Computed values

At the vdW-DF-C09 level, Mg1 Pb2 Se2 Te1 (P-3m1, no. 164) shows a hole mass (harmonic mean over directions) of 0.211 m_e.